Within HSE, the Mg–F complex (Mg_{Zn}–F_{O}) in wurtzite zinc oxide (P6₃mc) is found to have a pair binding energy (energy released on pairing) for E_F at the VBM of 0.06 eV, a pair binding energy (energy released on pairing) for E_F at midgap of 0.06 eV, a pair binding energy (energy released on pairing) for E_F at the CBM of 0.06 eV and a pair binding energy (energy released on pairing) for neutral defects of 0.06 eV. Within r²SCAN, a neutral Zr vacancy in ZrTi2N (Cmmm) (Zr-rich) is found to have a formation energy of the unrelaxed defect of 4.81 eV and a variation of the total magnetic moment of 0.0 μB. Within r2SCAN with HSE06 band edges, a Mo-on-vanadium substitution (Mo_{V}) in zinc vanadium nitride Zn₂VN₃ (Cmc2₁) (reservoirs: phases into which the host would decompose) (remark: further charges may be stable) is found to have a charge-state +1 formation energy (E_F at the VB maximum) of -1.40 eV. Within HSE, Bi on Ge's site next to interstitial O in diamond-cubic Ge (Fd-3m) (remark: the host may rearrange around Bi_Ge–O_i(-1)) is found to have a total magnetic moment in charge state -1 of 0 μB. Within HSE, an O monovacancy (V_{O}) in K₃B₆O₁₀Br (R3m) (on the 3a site, fractional coordinates 0, 0, 0.66) (remark: further charges may be stable) is found to have a (2+/0) CTL above the VBM of 3.20 eV and a (2+/0) CTL below the CBM of 3.46 eV. Within r²SCAN, Ga in dilute solid solution in intermetallic TiBi₂ (Fddd) (remark: it replaces Bi) is found to have a dissolution enthalpy under solute-saturated conditions of 0.67 eV and a volume change of -9.5 Å³ per solute atom. Within r2SCAN with HSE06 band edges, N on O's site in BaGeTeO6 (P312) is found to have an emission FWHM at 300 K for hole capture in charge state -1 of 0.68 eV. A (01-1)-oriented surface of Cu₃Ag₃P₂S₈ (P1) (top layer Ag, then S, from the bulk band edges) was studied in r²SCAN, where its electron affinity (EA) equals 3.83 eV.